Simulation summary

Ca2Hf7O16 (space group R-3)
functional: HSE06 hybrid DFT
theoretical minimum direct energy gap: 6.03 eV
theoretical Eg (with SOC): 6.00 eV
ρ: 8.63 g/cm3
ΔE vs. competing phases: -1 meV/atom
observed: density = 8.346 g/cm³ (powder)

LaYTe3 (space group Cmcm)
functional: HSE06 hybrid DFT
theoretical band gap: 0.6 eV

LiIn2I3 (space group Pnma)
functional: r2SCAN+rVV10
compression modulus: 16 GPa

mullite-type Al5O6(BO3), (0 1 1) slab
functional: r2SCAN meta-GGA
remark: may be polar
surface energy γ: 1.6 J/m²

Tl2Mo2TeO9 (space group C2/c)
functional: r2SCAN+rVV10
total magnetic moment per atom: 0.0 μB/atom

Ag2GeTeS2 (space group Imm2)
functional: r2SCAN+rVV10
volume per atom: 25 Å3/atom

GdFeO3 perovskite
functional: r2SCAN meta-GGA
compression modulus: 190 GPa
observed: bulk modulus = 182 GPa (GdFeO3-type perovskite, isothermal, from high-pressure compression)

Y3ThBi4 (space group Cmmm)
functional: r2SCAN+rVV10
shear modulus μ: 37 GPa
Young's modulus: 94 GPa